{"compound": "Pd2Te2SeS", "space_group": "P3m1", "system": "P3m1 ordered phase, 12% dissimilar pairs", "method": "PET-OMat-S (machine-learned potential)", "remark": "doubtful: it includes the strain energy of another functional's geometry", "energy relative to the P3m1 order with 50% unlike pairs [meV/atom]": 21.05}